Calculated properties

crystal; space group; system; functional; first-shell Ni bond distance (max.) [angstrom]; volume change [%]
MnP-type NiSi; Pnma, no. 62; 3 GPa; PBEsol; 2.639; -1.588